Relaxed structures from a DFT study of S on Te's site at the Te core of the 30° Shockley partial in CdTe (F-43m)

They can include metastable forms and reference structures, such as a clean host or a free molecule. Learned potentials proposed many of the starting structures, and made any amorphous part.

The host after the guest has left (288 Cd and 288 Te atoms), relaxed in r2SCAN:
576
Lattice="24.8616 -22.7179 1.0841 23.4425 22.7179 -1.3517 0 0 18.5481" pbc="T T T"
Cd 33.188 11.872 -0.687
Te 14.406 10.849 -0.646
Te 30.527 10.885 -0.565
Te 19.843 7.083 -0.469
Te 27.898 7.082 -0.455
Cd 30.552 8.061 -0.535
Te 22.489 10.857 -0.485
Cd 17.092 11.777 -0.541
Cd 25.167 11.807 -0.493
Te 17.118 14.638 -0.547
Te 25.169 14.644 -0.472
Cd 19.813 15.566 -0.474
Cd 27.848 15.61 -0.527
Cd 27.968 4.252 -0.355
Cd 22.52 8.015 -0.439
Te 19.869 18.416 -0.396
Te 27.871 18.442 -0.447
Cd 22.568 19.378 -0.381
Te 30.874 -0.52 -0.127
Cd 25.515 0.46 -0.137
Cd 33.481 0.51 -0.13
Cd 31.098 -3.361 0.112
Te 36.611 -4.209 0.206
Cd 14.985 -3.332 0.203
Te 33.909 -8.04 0.251
Cd 36.592 -7.095 0.331
Cd 12.384 -7.008 0.507
Te 12.308 -4.186 0.508
Cd 39.32 -3.381 0.604
Te 9.736 -8.031 0.703
Cd 7.118 -3.333 0.828
Te 39.582 -0.502 0.897
Te 47.577 -0.495 0.854
Cd 44.935 0.474 0.911
Te 7.208 -0.5 1.133
Cd 4.577 0.496 1.061
Cd 39.958 4.379 1.313
Te 4.883 3.325 1.352
Te 39.937 7.181 1.382
Cd 7.596 4.261 1.45
Te 7.657 7.111 1.51
Cd 37.224 0.759 1.561
Te 37.256 3.513 1.634
Cd 10.364 8.003 1.616
Cd 34.545 8.131 1.616
Te 34.538 10.94 1.622
Te 13.162 3.277 1.716
Cd 13.067 11.8 1.665
Te 15.784 7.081 1.767
Te 31.909 7.11 1.779
Cd 18.468 8.003 1.84
Te 18.45 10.855 1.783
Te 26.509 10.861 1.825
Cd 21.135 11.788 1.831
Cd 29.179 11.828 1.76
Te 21.151 14.634 1.844
Te 29.174 14.654 1.785
Cd 15.837 4.229 1.85
Cd 31.941 4.291 1.867
Te 23.875 7.077 1.887
Cd 26.542 8.028 1.863
Cd 23.837 15.586 1.852
Te 23.883 18.426 1.931
Cd 26.572 19.402 1.891
Te 21.292 3.302 1.968
Te 29.317 3.283 1.97
Cd 23.957 4.239 1.985
Cd 13.644 0.471 2.069
Te 18.847 -0.47 2.209
Te 26.87 -0.505 2.191
Te 34.865 -0.507 2.201
Cd 21.501 0.468 2.167
Cd 29.517 0.457 2.175
Te 24.377 -4.264 2.372
Te 32.489 -4.276 2.447
Cd 18.989 -3.301 2.402
Cd 27.05 -3.341 2.376
Te 21.721 -19.415 2.511
Cd 24.415 -18.449 2.452
Te 24.479 -15.61 2.536
Cd 27.172 -14.671 2.532
Te 27.182 -11.826 2.54
Te 29.851 -8.054 2.511
Te 21.781 -8.028 2.519
Cd 24.458 -7.1 2.482
Te 16.338 -4.262 2.521
Cd 35.177 -3.377 2.49
Cd 19.184 -14.612 2.611
Te 19.149 -11.793 2.639
Cd 21.83 -10.857 2.56
Cd 29.872 -10.906 2.577
Cd 16.409 -7.08 2.618
Cd 32.536 -7.14 2.566
Te 35.243 -11.851 2.655
Te 37.938 -8.044 2.667
Cd 13.766 -10.824 2.791
Te 13.733 -8.009 2.799
Cd 40.636 -7.149 2.854
Te 40.686 -4.282 2.921
Cd 11.082 -3.268 2.944
Cd 8.407 -7.099 3.042
Cd 43.403 -3.362 3.008
Te 8.425 -4.282 3.131
Te 11.135 -0.456 3.052
Te 43.579 -0.512 3.216
Cd 40.972 0.519 3.221
Te 3.252 -0.477 3.38
Cd 8.543 0.569 3.428
Cd 0.608 0.479 3.455
Te 41.189 3.321 3.616
Cd 38.594 8.12 3.709
Te 8.96 3.361 3.777
Te 35.909 7.209 3.923
Cd 11.721 4.218 3.987
Cd 35.858 4.416 3.965
Te 11.705 7.073 3.951
Te 14.406 10.842 3.995
Cd 33.182 11.86 3.954
Cd 14.404 7.97 4.087
Cd 30.55 8.053 4.101
Te 30.522 10.875 4.073
Cd 17.09 11.772 4.1
Cd 25.158 11.801 4.145
Te 17.115 14.632 4.091
Cd 27.845 15.602 4.116
Te 17.237 3.301 4.191
Te 33.29 3.312 4.193
Te 19.828 7.079 4.171
Te 27.896 7.077 4.182
Cd 22.506 8.01 4.2
Te 22.48 10.851 4.153
Te 25.164 14.637 4.166
Cd 19.809 15.56 4.164
Te 19.863 18.411 4.241
Te 27.879 18.43 4.192
Te 25.317 3.287 4.313
Cd 19.907 4.237 4.272
Cd 27.967 4.248 4.283
Cd 22.561 19.373 4.257
Te 14.911 -0.488 4.47
Te 22.86 -0.485 4.495
Te 30.87 -0.522 4.509
Cd 25.514 0.457 4.496
Cd 33.479 0.508 4.507
Cd 17.537 0.489 4.558
Te 20.346 -4.252 4.723
Te 28.418 -4.285 4.708
Cd 23.01 -3.317 4.681
Te 25.719 -19.406 4.77
Cd 28.427 -18.464 4.774
Cd 20.437 -18.431 4.839
Te 28.499 -15.617 4.85
Te 25.806 -8.046 4.807
Cd 20.423 -7.079 4.833
Cd 28.49 -7.133 4.827
Te 36.61 -4.214 4.844
Cd 31.093 -3.362 4.751
Te 20.477 -15.602 4.924
Cd 23.164 -14.653 4.861
Cd 31.201 -14.699 4.936
Te 23.157 -11.818 4.879
Te 31.217 -11.842 4.904
Cd 25.843 -10.887 4.86
Te 33.909 -8.057 4.896
Te 17.757 -8.029 4.931
Cd 15.006 -3.286 4.857
Cd 33.911 -10.928 4.983
Cd 17.801 -10.848 4.961
Cd 36.589 -7.1 4.971
Te 15.123 -11.786 5.089
Cd 12.41 -7.106 5.159
Te 12.386 -4.301 5.212
Cd 39.319 -3.384 5.242
Te 9.734 -8.048 5.349
Cd 7.125 -3.313 5.473
Te 39.582 -0.504 5.534
Te 47.56 -0.5 5.489
Cd 44.922 0.475 5.547
Cd 12.368 0.296 5.57
Te 7.234 -0.49 5.684
Cd 4.603 0.473 5.715
Cd 39.955 4.379 5.949
Te 4.897 3.306 6.001
Te 39.931 7.181 6.018
Cd 37.222 0.754 6.196
Te 13.04 3.123 6.237
Cd 7.631 4.2 6.152
Te 7.673 7.062 6.17
Te 37.254 3.508 6.269
Cd 10.385 7.943 6.312
Cd 34.541 8.118 6.253
Te 34.536 10.924 6.26
Cd 13.057 11.787 6.304
Te 15.74 6.97 6.403
Te 31.905 7.102 6.416
Te 18.428 10.812 6.42
Cd 29.17 11.815 6.398
Te 29.164 14.637 6.426
Cd 15.73 4.073 6.477
Cd 31.939 4.284 6.505
Te 23.869 7.072 6.52
Cd 18.408 7.949 6.479
Cd 26.537 8.02 6.499
Te 26.501 10.851 6.461
Cd 21.11 11.761 6.469
Te 21.136 14.611 6.481
Cd 23.821 15.57 6.489
Cd 26.563 19.378 6.527
Te 21.286 3.298 6.6
Te 29.315 3.279 6.608
Cd 23.948 4.235 6.621
Te 23.87 18.409 6.566
Te 26.867 -0.506 6.827
Te 34.863 -0.511 6.837
Cd 21.509 0.466 6.806
Cd 29.514 0.453 6.812
Te 18.868 -0.473 6.872
Te 24.369 -4.263 7.008
Cd 18.979 -3.301 7.033
Cd 27.042 -3.341 7.012
Cd 24.416 -18.451 7.101
Cd 24.448 -7.098 7.118
Te 32.486 -4.282 7.084
Cd 35.174 -3.382 7.127
Te 21.72 -19.416 7.151
Te 24.481 -15.612 7.176
Cd 27.179 -14.681 7.178
Cd 19.178 -14.612 7.248
Te 27.182 -11.835 7.18
Cd 21.821 -10.855 7.196
Cd 29.878 -10.931 7.233
Te 29.851 -8.073 7.153
Te 21.772 -8.026 7.155
Cd 32.531 -7.146 7.204
Te 16.34 -4.26 7.177
Te 35.245 -11.896 7.308
Te 19.141 -11.793 7.276
Te 37.934 -8.056 7.304
Cd 16.41 -7.066 7.252
Cd 13.778 -10.879 7.429
Te 13.763 -8.074 7.447
Cd 40.631 -7.156 7.492
Cd 11.057 -3.285 7.55
Te 40.683 -4.288 7.559
Cd 43.399 -3.365 7.646
Cd 8.393 -7.102 7.685
Te 8.398 -4.3 7.776
Te 11.221 -0.547 7.891
Te 43.574 -0.515 7.855
Cd 40.968 0.519 7.861
Te 3.22 -0.502 7.992
Cd 8.572 0.266 8.121
Cd 0.594 0.482 8.085
Te 41.183 3.321 8.254
Te 8.964 3.168 8.428
Cd 38.595 8.109 8.354
Cd 11.713 3.963 8.602
Cd 35.858 4.409 8.603
Te 11.72 6.901 8.602
Te 35.908 7.203 8.562
Te 14.396 10.807 8.625
Cd 33.174 11.848 8.589
Cd 14.371 7.93 8.701
Cd 30.546 8.043 8.738
Te 30.515 10.863 8.709
Cd 17.077 11.753 8.731
Te 17.108 14.617 8.726
Cd 27.834 15.6 8.75
Te 17.203 3.236 8.815
Te 33.289 3.309 8.831
Te 19.818 7.057 8.798
Te 27.891 7.072 8.819
Cd 22.493 7.996 8.831
Te 22.473 10.839 8.787
Cd 25.149 11.792 8.78
Te 25.155 14.626 8.801
Cd 19.801 15.553 8.799
Te 27.869 18.421 8.83
Te 25.313 3.284 8.948
Cd 19.853 4.207 8.888
Cd 27.964 4.243 8.919
Te 19.86 18.404 8.877
Cd 22.559 19.369 8.892
Te 14.818 -0.515 8.991
Te 22.865 -0.486 9.138
Te 30.87 -0.524 9.146
Cd 25.517 0.455 9.136
Cd 33.478 0.505 9.144
Cd 17.408 0.372 9.201
Te 28.414 -4.283 9.341
Cd 23.006 -3.318 9.32
Te 25.734 -19.408 9.41
Cd 28.459 -18.481 9.431
Te 25.801 -8.045 9.44
Te 20.344 -4.251 9.363
Cd 31.091 -3.364 9.386
Cd 20.431 -18.431 9.476
Te 28.509 -15.631 9.492
Cd 23.158 -14.653 9.495
Te 23.15 -11.817 9.512
Cd 25.835 -10.886 9.491
Te 33.906 -8.067 9.531
Cd 20.42 -7.076 9.475
Cd 28.484 -7.129 9.456
Te 36.607 -4.22 9.481
Cd 14.997 -3.225 9.521
Te 20.471 -15.602 9.56
Cd 31.231 -14.766 9.611
Te 31.224 -11.893 9.551
Cd 33.905 -10.937 9.615
Cd 17.798 -10.846 9.6
Te 17.754 -8.028 9.571
Cd 36.585 -7.107 9.607
Te 15.125 -11.799 9.746
Cd 12.414 -7.156 9.783
Te 12.411 -4.377 9.802
Cd 39.316 -3.387 9.878
Te 9.726 -8.065 9.986
Cd 7.084 -3.206 10.074
Te 47.56 -0.503 10.126
Te 39.582 -0.507 10.173
Cd 44.923 0.472 10.185
Cd 4.658 0.395 10.281
Te 7.256 -0.469 10.471
Cd 39.954 4.378 10.59
Te 4.911 3.258 10.65
Te 39.93 7.18 10.666
Cd 37.224 0.753 10.838
Cd 7.691 3.996 10.812
Te 7.699 6.923 10.823
Te 37.253 3.508 10.909
Cd 10.376 7.907 10.891
Cd 34.541 8.116 10.89
Te 34.535 10.921 10.896
Cd 13.053 11.772 10.928
Te 13.15 3.166 10.979
Te 15.776 7.04 11.032
Cd 29.167 11.81 11.032
Cd 15.792 4.173 11.092
Cd 31.939 4.283 11.143
Te 31.905 7.101 11.055
Cd 18.451 7.982 11.109
Cd 26.533 8.018 11.135
Te 18.443 10.837 11.056
Te 26.498 10.849 11.097
Cd 21.125 11.777 11.104
Te 21.143 14.624 11.117
Te 29.159 14.631 11.058
Cd 23.829 15.58 11.122
Te 21.275 3.3 11.22
Te 29.315 3.279 11.245
Te 23.865 7.071 11.154
Te 23.875 18.419 11.204
Cd 26.565 19.402 11.151
Cd 13.491 0.261 11.322
Cd 23.94 4.234 11.251
Cd 21.515 0.474 11.445
Te 18.879 -0.488 11.492
Te 26.87 -0.505 11.467
Te 34.862 -0.511 11.474
Cd 29.517 0.454 11.45
Te 24.372 -4.264 11.645
Cd 27.044 -3.34 11.648
Te 10.857 -0.603 11.559
Cd 24.413 -18.453 11.728
Te 32.486 -4.283 11.719
Cd 18.997 -3.311 11.69
Te 21.717 -19.418 11.785
Te 24.475 -15.613 11.807
Cd 27.169 -14.676 11.799
Te 27.177 -11.83 11.809
Cd 21.82 -10.856 11.833
Cd 29.871 -10.918 11.843
Te 29.848 -8.064 11.78
Te 21.773 -8.027 11.793
Cd 24.449 -7.099 11.754
Cd 32.532 -7.146 11.837
Te 16.354 -4.276 11.807
Cd 35.173 -3.381 11.763
Cd 19.176 -14.612 11.886
Te 35.244 -11.926 11.929
Te 19.14 -11.793 11.914
Te 37.932 -8.067 11.937
Cd 16.407 -7.088 11.897
Cd 13.776 -10.88 12.082
Te 13.756 -8.074 12.104
Cd 40.628 -7.161 12.124
Cd 11.057 -3.306 12.086
Te 40.683 -4.292 12.194
Cd 8.381 -7.089 12.308
Cd 43.399 -3.367 12.282
Te 8.378 -4.295 12.377
Te 43.579 -0.517 12.495
Cd 40.972 0.516 12.498
Te 3.232 -0.479 12.619
Cd 0.6 0.478 12.72
Te 41.185 3.318 12.892
Cd 38.593 8.119 13
Te 9.098 3.143 13.185
Cd 11.754 4.154 13.228
Cd 35.859 4.413 13.242
Te 11.745 7.026 13.242
Te 35.909 7.207 13.201
Cd 33.18 11.857 13.221
Cd 14.42 7.982 13.336
Te 14.411 10.85 13.264
Te 30.52 10.872 13.346
Te 19.834 7.073 13.438
Cd 30.549 8.05 13.375
Te 22.483 10.85 13.425
Cd 17.096 11.778 13.367
Cd 25.159 11.802 13.417
Te 17.117 14.638 13.363
Te 25.162 14.637 13.438
Cd 19.812 15.565 13.436
Cd 27.841 15.607 13.377
Te 17.232 3.295 13.455
Te 33.29 3.312 13.47
Cd 19.901 4.225 13.53
Te 27.894 7.076 13.454
Cd 22.509 8.008 13.469
Te 19.867 18.415 13.515
Te 27.87 18.434 13.46
Cd 22.567 19.377 13.529
Te 25.312 3.288 13.58
Cd 27.963 4.247 13.555
Te 14.859 -0.506 13.761
Te 22.869 -0.486 13.775
Te 30.871 -0.52 13.784
Cd 9.684 0.302 13.847
Cd 17.489 0.466 13.77
Cd 25.521 0.459 13.775
Cd 33.48 0.508 13.782
Te 25.726 -19.407 14.041
Cd 28.44 -18.464 14.018
Te 20.357 -4.259 14.012
Te 28.417 -4.28 13.978
Cd 31.093 -3.36 14.021
Cd 23.018 -3.317 13.96
Cd 20.432 -18.432 14.11
Te 28.503 -15.615 14.113
Cd 23.159 -14.653 14.129
Te 23.153 -11.817 14.149
Cd 25.836 -10.885 14.124
Te 25.803 -8.043 14.076
Cd 20.429 -7.086 14.117
Cd 28.485 -7.127 14.088
Te 36.609 -4.219 14.115
Cd 15.001 -3.308 14.112
Te 20.473 -15.603 14.196
Cd 31.219 -14.728 14.159
Te 31.222 -11.865 14.161
Cd 17.801 -10.852 14.242
Cd 33.914 -10.942 14.232
Te 33.91 -8.069 14.161
Te 17.761 -8.033 14.214
Cd 36.587 -7.106 14.238
Te 15.123 -11.788 14.401
Cd 12.4 -7.102 14.411
Te 12.367 -4.296 14.4
Cd 39.318 -3.387 14.513
Te 9.727 -8.051 14.609
Cd 7.108 -3.288 14.709
Te 39.582 -0.507 14.81
Te 47.571 -0.497 14.77
Cd 44.931 0.472 14.824
Cd 4.56 0.538 14.911
Te 7.17 -0.474 15.002
Cd 39.957 4.378 15.227
Te 4.926 3.349 15.262
Te 39.935 7.18 15.303
Cd 7.686 4.233 15.359
Te 7.678 7.087 15.427
Cd 37.226 0.756 15.475
Te 37.255 3.51 15.547
Cd 10.388 7.966 15.546
Cd 34.544 8.129 15.528
Te 34.538 10.938 15.534
Te 13.191 3.313 15.623
Cd 13.064 11.801 15.57
Te 15.795 7.086 15.68
Te 31.908 7.11 15.692
Te 18.455 10.861 15.694
Te 26.508 10.859 15.734
Cd 21.14 11.792 15.742
Cd 29.177 11.824 15.669
Te 29.166 14.649 15.693
Cd 15.876 4.233 15.763
Cd 31.94 4.291 15.78
Te 23.875 7.077 15.793
Cd 18.477 8.01 15.75
Cd 26.542 8.027 15.772
Te 21.154 14.638 15.755
Cd 23.841 15.592 15.76
Te 23.889 18.432 15.842
Cd 26.578 19.415 15.783
Te 21.29 3.303 15.868
Te 29.316 3.284 15.881
Cd 23.956 4.239 15.891
Cd 13.55 0.521 16.026
Te 18.862 -0.474 16.1
Te 26.871 -0.502 16.106
Te 34.865 -0.508 16.112
Cd 21.512 0.473 16.075
Cd 29.518 0.459 16.089
Te 24.379 -4.263 16.286
Cd 18.998 -3.301 16.318
Cd 27.05 -3.338 16.288
Te 21.717 -19.417 16.421
Cd 24.41 -18.448 16.358
Te 24.477 -15.61 16.443
Cd 27.171 -14.671 16.428
Te 27.179 -11.826 16.443
Te 29.851 -8.058 16.412
Te 21.782 -8.03 16.435
Cd 24.457 -7.099 16.394
Te 16.347 -4.266 16.436
Te 32.489 -4.278 16.353
Cd 35.177 -3.379 16.398
Te 10.94 -0.467 16.368
Cd 19.182 -14.614 16.524
Cd 21.828 -10.859 16.473
Cd 29.872 -10.913 16.467
Cd 16.407 -7.085 16.53
Cd 32.535 -7.141 16.464
Te 35.251 -11.878 16.571
Te 19.148 -11.795 16.553
Te 37.938 -8.045 16.576
Cd 13.767 -10.826 16.721
Te 13.734 -8.011 16.744
Cd 11.02 -3.264 16.682
Cd 40.636 -7.149 16.764
Te 40.687 -4.282 16.832
Cd 8.397 -7.105 16.939
Cd 43.404 -3.362 16.919
Te 8.388 -4.289 17.024
Te 43.582 -0.513 17.132
Cd 40.973 0.517 17.133
Te 3.271 -0.461 17.266
Cd 0.621 0.478 17.361
Cd 8.461 0.487 17.394
Te 41.189 3.319 17.528
Cd 38.594 8.128 17.629
Te 8.978 3.291 17.725
Te 35.91 7.213 17.836
Cd 11.735 4.114 17.908
Cd 35.86 4.419 17.877
Te 11.719 7.005 17.883
Cd 14.395 7.979 17.983
Te 17.253 3.305 18.114
Te 33.291 3.315 18.105
Te 25.317 3.29 18.222
Cd 19.925 4.238 18.18
Te 14.894 -0.514 18.332
Te 22.859 -0.483 18.41
Cd 17.528 0.478 18.414
Te 20.352 -4.251 18.641
Te 28.421 -4.281 18.616
Cd 23.017 -3.315 18.595
Te 25.722 -19.404 18.673
Cd 28.427 -18.453 18.653
Cd 20.436 -18.432 18.748
Te 25.81 -8.044 18.715
Cd 20.429 -7.08 18.75
Cd 28.492 -7.128 18.727
Te 20.478 -15.604 18.834
Te 28.493 -15.606 18.753
Cd 23.165 -14.654 18.768
Cd 31.189 -14.68 18.811
Te 23.16 -11.818 18.788
Te 31.214 -11.826 18.802
Cd 25.844 -10.886 18.764
Te 17.76 -8.027 18.846
Cd 33.907 -10.906 18.87
Cd 17.805 -10.847 18.876
Te 15.124 -11.777 19.02
